Simulation summary

At the HSE06 hybrid DFT level, Ti10B3C3Si4 (P2/m, monoclinic) shows a density of states within about 0.4 eV of the Fermi level of 0.237 states/eV per atom.

At the HSE06 hybrid DFT level, a (010)-cut slab of Co3RbO6 (thickness ≈ 13 Å, indices referred to the ordered cell, Rh substituted for the outermost Co) shows a largest spin moment on one atom of 1.069 μB.

At the rev-vdW-DF2 level, Rh2BaB2 (I4/mmm, tetragonal) shows a density of states within about 0.2 eV of the Fermi level of 0.249 states/eV per atom.

At the HSE06 hybrid DFT level, HfTi2Cu3Ga3 (Amm2) shows an energy of formation of -0.32 eV/atom.

According to r²SCAN+rVV10, SnPbSr2O6 (010) (P2_1/c, monoclinic) (8.8 Å thin film) has a theoretical band gap of 1.26 eV.

According to HSE06 hybrid DFT, a (0001)-cut slab of Au2Pt3 (parent-cubic {111} orientation, thickness of about 12 Å, with replacement of the outermost platinum by palladium) has a density of states within about 0.2 eV of the Fermi level of 0.418 states/eV per atom.

At the DFT (PBEsol) level, neutral Ga on the Sb site (site 2 of 3) in AlGa4As2Sb3 (Cm, monoclinic) (30-atom supercell, referenced to the pure elements) shows a defect formation energy of 1.25 eV.

According to HSE06 hybrid DFT, neutral Ti on the Pd site in AlZnPdTi (F-43m, cubic) (32-atom supercell, referenced to the pure elements) (remark: doubtful: it includes the strain energy of another functional's geometry) has a defect formation energy of 1.26 eV.

At the r2SCAN meta-GGA level, the (001) surface of LiFeSn2O6 (C2/c) (5.5 Å film) (remark: not the ground state; doubtful: the result may have an error that comes from the set-up or the analysis) shows a largest spin moment on one atom of 3.868 μB.

According to HISS+SOC, Sn2PbSe2Te (11-20) (P3m1, trigonal) (8.6 Å thin film) has an electron affinity of 3.73 eV.

According to PET-OMat-S (machine-learned potential), a neutral Si vacancy (site 2 of 7) in GeSi7C2 (R3m, rhombohedral) (30-atom supercell, referenced to the pure elements) has a defect formation energy of 1.65 eV.

At the r2SCAN meta-GGA level, Sn3AlCa4 (I4/mcm, tetragonal) shows a volume of 27.7 Å³/atom.

According to DFT (PBEsol), a Te-on-Br substitution (next to 3 Mn) in a sheet of Mn2PbBr6 (1/18 substitution) has a net spin moment of the cell of 29 μB and a largest spin moment on one atom of 4.484 μB.

According to r²SCAN+rVV10, Sc2MnRh3 (Cmmm) has a density of states within about 0.2 eV of the Fermi level of 0.290 states/eV per atom, a spin polarisation near the Fermi level of 20.38 % and a largest spin moment on one atom of 4.099 μB.

According to HSE06 hybrid DFT, Cu4IrTa (F-43m, cubic) has a density of states within about 0.4 eV of the Fermi level of 0.165 states/eV per atom.

According to HSE12s, Zn4BeS3Te2 (11-20) (R3m, rhombohedral) (7.9 Å thin film) has a theoretical smallest direct gap of 2.855 eV.

At the r2SCAN meta-GGA level, Au2Zr (100) (I4/mmm, tetragonal) (7.1 Å thin film) shows a density of states within about 0.2 eV of the Fermi level of 0.760 states/eV per atom.

According to GAM, CuYAs2 (I4/mmm, tetragonal) (remark: doubtful: it includes the strain energy of another functional's geometry) has an energy of formation of -0.41 eV/atom.

At the r2SCAN meta-GGA level, a C-on-B substitution in AlRh5Mg2B2 (P4/mbm, tetragonal) (1/8 substitution) shows a lattice constant a of 9.325 Å, a lattice constant c of 2.902 Å, a mean distance from the doped site to its 6 nearest neighbours of 2.130 Å and a change in volume per atom of -0.177 %.

At the r²SCAN+D3(BJ)-ATM level, Sc2Se (100) (Pnma, orthorhombic) (3.6 Å thin film) shows a surface energy of 1.15 J/m2.

According to DFT-LDA, neutral Al on the Pd site in AlNiPdHf (P-6m2, hexagonal) (simulation box of 32 atoms) has a density of states within about 0.4 eV of the Fermi level of 0.519 states/eV per atom.

At the DFT (PBEsol) level, Al2Au8Y (110) (C2/m, monoclinic) (8.1 Å thin film) shows a work function of 4.93 eV.

At the MACE-MPA-0 (machine-learned potential) level, Ga3In3PSb5 (Cm, monoclinic) shows a shear modulus (Hill average) of 22.50 GPa, a Young's modulus (Hill average) of 58.27 GPa, a Poisson's ratio (Hill average) of 0.295 and a Vickers hardness (empirical estimate) of 3.398 GPa.

According to RS-DDH, a neutral Cs vacancy in CsKS (P4/nmm) (24-atom cell) has a net spin moment of the cell of 1 μB and a largest spin moment on one atom of 0.186 μB.

According to r²SCAN+SOC, Cu4Pd5 (101) (I4/mmm, tetragonal) (10.1 Å thin film) has a density of states within about 0.2 eV of the Fermi level of 0.871 states/eV per atom.

According to DFT (PBEsol), GaRh2Mn (110) (Fm-3m, cubic) (4.2 Å thin film) has a spin polarisation near the Fermi level of 40.55 % and a largest spin moment on one atom of 3.708 μB.

At the r²SCAN+SOC level, C14 Ir2Mg (10-10) (4.5 Å thin film) (remark: doubtful: it includes the strain energy of another functional's geometry) shows a surface energy of 1.99 J/m2.

At the HSE06 hybrid DFT level, CdHgTe2 (I-42d) shows a lattice constant a of 6.561 Å, a lattice constant c of 13.13 Å, a density of 6.675 g/cm³, a mean distance to the nearest neighbour of 2.842 Å and a shortest distance between two atoms of 2.842 Å.

At the r2SCAN meta-GGA level, the (11-20) surface of La2AsSb (P63/mmc) (6.6 Å film) shows a surface energy of 1.01 J/m2.

At the HSE06 hybrid DFT level, Ga2IrRuSr (100) (I-4m2, tetragonal) (10.6 Å thin film) (remark: doubtful: it includes the strain energy of another functional's geometry) shows a surface energy of 1.54 J/m2.

At the HSE06 hybrid DFT level, a Hg-on-Cd substitution (site 2 of 3) in Zn2Cd3S3Te2 (Cm, monoclinic) (1/9 substitution) (remark: doubtful: it includes the strain energy of another functional's geometry) shows a substitution energy of 0.94 eV.

According to HLE16, Hg substituting for Al (site 4 of 6) in ScAl3N4 (P3m1) (1 in 18) has a theoretical widest gap near the Fermi level of 2.617 eV and a theoretical gap between filled and empty levels of 0.000 eV.